Calculated properties

Q: What does harmonic transition-state theory on optB88-vdW//rev-vdW-DF2 give for the decomposition of surface-bound SiCl$_3$ to surface-bound SiCl$_2$ and chlorine adatom on Ru(0001) (remark: the same calculation in rev-vdW-DF2 missed its lab check on barriers)?
A: The log10 of the forward rate constant in s⁻¹ (200 °C) is 11.4, the log10 of the forward rate constant in s⁻¹ (300 °C) is 11.7, the log10 of the forward rate constant in s⁻¹ (400 °C) is 11.9 and the log10 of the backward rate constant in s⁻¹ (300 °C, per site at unit coverages) is 4.9.

Task: estimate the harmonic transition-state theory on r²SCAN+rVV10//rev-vdW-DF2 result for the reaction SiHF* → SiH* + F* on Mo(110) (remark: the same calculation in rev-vdW-DF2 missed its lab check on barriers).
Answer: log10 of the forward rate constant in s⁻¹ (200 °C) 1.5, log10 of the forward rate constant in s⁻¹ (300 °C) 3.4, log10 of the forward rate constant in s⁻¹ (400 °C) 4.8 and log10 of the backward rate constant in s⁻¹ (300 °C, per site at unit coverages) 4.4